Computed values

Q: What does r2SCAN give for Au2AgSr5 (I4/mcm, no. 140)?
A: The Fermi-level density of states g(EF) in the presence of SOC is 0.61 per eV per atom.

Task: estimate the r2SCAN+rVV10 result for CrSeCl (P3m1, no. 156).
Answer: enthalpy of formation -1.18 eV/atom

Task: estimate the r2SCAN result for Os2Hg2O7 pyrochlore.
Answer: enthalpy of formation -0.90 eV/atom

Task: estimate the r2SCAN result for Mg6Pt5Au (Cmmm).
Answer: Pt 5d PDOS at EF (states/eV/Pt atom) 0.12 and Au 5d PDOS at EF (states/eV/Au atom) 0.056

Q: What does r2SCAN+U+rVV10 give for WP5O15 (P21/m)?
A: The shear modulus is 20.3 GPa, the Young modulus is 51.4 GPa, the lateral contraction ratio ν is 0.27, the volumetric mass density is 3.32 g cm⁻³, the hydrostatic bulk modulus is 34.3 GPa and the elastic anisotropy index Aᵁ is 1.4.

Task: estimate the r2SCAN result for PtRu6Ta5 (Immm, no. 71).
Answer: enthalpy of formation -0.43 eV/atom

Q: What does r2SCAN give for ZnRu4V3 (Pmmm, no. 47) (remark: metallic, and in good metals electrons carry most of the heat)?
A: The B/G is 2.24, the compressional wave velocity is 6.41 km s⁻¹, the transverse speed of sound is 3.39 km s⁻¹, the Debye-averaged speed of sound is 3.79 km s⁻¹, the Debye temperature θD is 476 K and the minimum lattice thermal conductivity is 1.3 W/m-K.

Q: What does r2SCAN+rVV10 give for XeTe4O4F20 (P-1, no. 2)?
A: The formation energy relative to the convex hull is 125 meV/atom, the cohesive energy is 3.12 eV/atom, the volumetric mass density is 4.34 g cm⁻³ and the ΔHf (incl. SOC) is -1.760 eV/atom.

Q: What does r2SCAN+rVV10 give for Sm2Se5O13 (P21/c, no. 14)?
A: The atomic volume is 14.9 Å³ per atom.

Task: estimate the r2SCAN+rVV10 result for ScK3P2 (Ibam, no. 72).
Answer: enthalpy of formation -0.83 eV/atom

Q: What does r2SCAN give for ordered Hf2.5Zr2.5Sb3 (Amm2, no. 38)?
A: The Hf 5d electron count per atom (filled states) is 3.3, the occupied Hf 5d band centre relative to EF is -2.39 eV, the Zr 4d electron count per atom (filled states) is 3.2, the occupied Zr 4d band centre relative to EF is -2.06 eV, the Sb 5s electron count per atom (filled states) is 1.4 and the occupied Sb 5s band centre relative to EF is -10.75 eV.

Q: What does r2SCAN give for In3PtBa2 (Cm, no. 8)?
A: The wavelength at the reflectance minimum is 460 nm and the reflectivity at the dip wavelength is 45 %.

Q: What does r2SCAN+rVV10 give for C2H8Li2N10O3 (P-1, no. 2)?
A: The formation energy relative to the convex hull is 210 meV/atom, the cohesive energy is 4.21 eV/atom and the volumetric mass density is 1.73 g cm⁻³.

Q: What does r2SCAN give for AlAgSc (P-6m2, no. 187)?
A: The 11 component of the elastic stiffness tensor in Voigt notation is 185 GPa, the 12 component of the elastic stiffness tensor in Voigt notation is 60.4 GPa, the 13 component of the elastic stiffness tensor in Voigt notation is 55.4 GPa, the 33 component of the elastic stiffness tensor in Voigt notation is 119 GPa and the 44 component of the elastic stiffness tensor in Voigt notation is 48.8 GPa.

Q: What does r2SCAN give for VTi2SbN (Cmcm, no. 63)?
A: The atomic volume is 14.6 Å³ per atom.

Q: What does r2SCAN give for PdLi2Sb (F-43m, no. 216)?
A: The R(450 nm) is 21 %, the R(550 nm) is 5 %, the R(633 nm) is 66 % and the R(650 nm) is 74 %.